Simulation summary

* an isolated pair of neutral Sr and Tc atoms, lowest electronic state found, head-on collision, by centre-of-mass energy: scalar-relativistic Hartree-Fock (remark: not checked against measurements) distance of closest approach at 3 eV 2.255 Å, distance of closest approach at 10 eV 1.756 Å, distance of closest approach at 30 eV 1.450 Å, distance of closest approach at 100 eV 1.157 Å, distance of closest approach at 300 eV 0.912 Å, distance of closest approach at 1000 eV 0.657 Å
* atomic H adlayer on Al/Sc-terminated Al3Sc(111), lateral cell area: 1.16 nm²: RPBE//rev-vdW-DF2 (remark: not checked against measurements) mean formation energy per adsorbate at 23.2 per nm², against H2(g) 0.18 eV
* hydroxylated ZrO2(-111) in the monoclinic phase, with 4.5 bridging OH/nm², reaction O-H* + Hf(NO3)4 → O-Hf(NO3)3* + HNO3, A = 1.33 nm², P = 10 Pa: transition-state theory on rev-vdW-DF2//r2SCAN+rVV10 (remark: this method missed its lab check on sticking probabilities; a higher saddle may lie on the way; a lower path may exist; includes a rearrangement of the surface; the adsorbed molecule has a nearly broken bond; the saddle may be that of another motion) log10 of the net turnover frequency in s⁻¹ at 150 °C, neglecting competing reactions -8.1, log10 of the net turnover frequency in s⁻¹ at 250 °C, neglecting competing reactions -3.0, log10 of the net turnover frequency in s⁻¹ at 350 °C, neglecting competing reactions 0.2, log10 of the net turnover frequency in s⁻¹ at 450 °C, neglecting competing reactions 2.1
* β-ZrF4 (-111) facet, reaction ZrCl2* + F* + SiCl4(g) → ZrCl3* + SiFCl3(g) at a top Zr atom (originally bonded to 6 F), A = 1.80 nm² per surface cell: RPBE//r2SCAN+rVV10 (remark: not checked against measurements; a state may be metastable) energy change on ligand uptake 0.16 eV
* monoclinic HfO2 (space group P21/c), Ni on Hf's site, charge -1, spin 1/2, about C1 symmetry, nucleus: O with 1 Ni at 1.86 Å and 2 Hf at 2.05 to 2.06 Å, 1.86 Å from the atom with the most spin: r2SCAN on HSE06 geometries (remark: the ground state is unsure; in a test radical the isotropic part was over 25% off the all-electron value) ¹⁷O Fermi contact term -9.66 MHz, axial component of the ¹⁷O hyperfine tensor, (A∥ − A_iso)/2 3.30 MHz
* HfO2/SiO2/Si(001), mean line of the regular Si atoms inside the amorphous SiO2 on the channel's lower face in a stack: HSE06 ΔSCF (remark: one small model of the interface; includes this model's interface dipole) E_B(Si 2p) relative to E_VBM(Si), calibrated to one measured peak 103.06 eV
* [Cu(C2H3O2)2]⁻ dissolved in water, linear, singlet, ligand bound by 2 carboxyl O; ligand, in any protonation state: acetate: ωB97M-V/SMD//B3LYP-D4 with no outer waters Wiberg bond order between copper and the coordinated carboxyl oxygen 0.24
* gas-phase dissociative electron attachment e⁻ + Rh(Me-amd)(C2H4) → Rh(C2H4) + Me-amd⁻, Me-amd: N,N'-dimethylacetamidinato: r2SCAN-D4//ωB97X-D3(BJ) (remark: not checked against measurements) reaction threshold energy from thermochemistry at 0 K 1.60 eV
* SiO2(101) surface (α-cristobalite) bearing 4.9 OH/nm² as single silanols, reaction O-SiMe3* + Sn(NMe2)4 → O-Sn(NMe2)3* + SiMe3(NMe2) (inhibitor's displacement; following O-H* + SiMe3(NMe2) → O-SiMe3* + HNMe2; the grafted Si is bonded to one O of the surface), lateral cell area of 1.63 nm²: rev-vdW-DF2//r2SCAN+rVV10 (remark: not checked against measurements; a lower path may exist) activation barrier relative to the adsorbed state 2.27 eV, E_TS − E(separated reactants) 1.03 eV, reverse barrier from the adsorbed products 1.06 eV
* benzaldehyde adsorbed on bare Cu2O(111), intact molecule, surface coverage 0.81 nm^-2: RPBE-D3//r2SCAN+rVV10 E_slab+ads − E_slab − E_ads,free -1.31 eV
* diffusion of the Ti self-interstitial along the (113) twin boundary in C54 TiSi2, a, b, c in order of increasing length: RPBE (remark: not checked against measurements; a path might leave an antisite behind; may depend on the cell's width) barrier height for diffusive migration along [1-10] 1.62 eV, E_m in the plane, perpendicular to [1-10] 2.38 eV, lowest-direction migration energy relative to bulk 0.67 eV, migration barrier in the easiest direction minus the bulk's, plus the segregation energy -2.20 eV
* Rh(111) with Cr in a quarter of its top layer: DFT (PBEsol) (remark: the added element's arrangement is assumed) vacuum work function 5.15 eV
* rutile germanium oxide (space group P42/mnm), V_O-V_Ge, charge -1, spin 1/2, about Cs symmetry, nucleus: Ge with 6 O at 1.74 to 1.96 Å, 1.91 Å from the atom with the most spin: HSE06 hybrid DFT (remark: the isotropic part lacks core polarization) ⁷³Ge Fermi contact hyperfine interaction 10.3 MHz, ⁷³Ge dipolar hyperfine constant T (A∥ = a_iso + 2T) 0.34 MHz
* tetragonal copper dialuminide (CuAl2) (space group I4/mcm), Cu_i, non-split, open-site interstitial, lowest E_f of those found: PBEsol + dilute-defect thermodynamics (remark: not checked against measurements) effective formation energy at 300 °C in the stoichiometric crystal 1.21 eV, Arrhenius formation energy at 300 °C in Al-rich material (0.2 at.% excess Al) 1.67 eV, Arrhenius formation energy at 300 °C in Cu-rich material (0.2 at.% excess Cu) 0.76 eV
* EtSH adsorbed on hydroxylated wurtzite ZnO(0001), with 5.6 bridging OH per nm², coverage 0.92 per nm², reacted: split into C2H5S (on Zn) and H (on O), 1 S-H bond opened: ωB97M-V//r2SCAN+rVV10 (remark: not checked against measurements; the slab has an unscreened polarization field; other products may be lower) energy of reactive adsorption from the gas phase, negative for exothermic adsorption -1.87 eV
* conversion of SiF2(SiH3)2 and H2O to SiF2(OH)(SiH3) and SiH4 in an aqueous medium, un-ionized molecules at 1 M in pure water, without explicit solvation: ωB97M-V/SMD//B3LYP-D4 (remark: checked against only a few measurements) ΔG of reaction (25 °C) -133.8 kJ/mol, ΔE_rxn (electronic) -118.2 kJ/mol